Within DD-PBE0 on HSE06 geometries, H in an interstitial position complexed with an Y substitutional on Al in wurtzite AlN (charge 0, spin 1/2, about Cs symmetry) (remark: this charge is never the stable one) is found to have a total spin population on the Al atoms of 0.06 electrons, a total spin population on the H atoms of 0.53 electrons, a total spin population on the N atoms of 0.40 electrons and a total spin population on the Y atoms of 0.02 electrons.

Ga on Al's site next to interstitial H in theta-Al2O3 (C2/m) (charge 0, spin 1/2, on the Al site with 4 O at a mean 1.77 Å, about C1 symmetry) was studied in PBEsol on HSE06 geometries (remark: this charge is never the stable one), where its total spin population on the Al atoms equals 0.06 electrons, its total spin population on the Ga atoms equals 0.04 electrons, its total spin population on the H atoms equals 0.47 electrons and its total spin population on the O atoms equals 0.43 electrons.